Computed values

| crystal | space group | method | remark | energy of mixing from Tl2SCl6 and Tl2SBr6 in the Fm-3m structure [meV/atom] |
|---|---|---|---|---|
| tetragonal Tl2SBr5Cl | I4mm | PET-OMAD-S (machine-learned potential) | doubtful: the cell and its end members may not have kept one structure | 2.429 |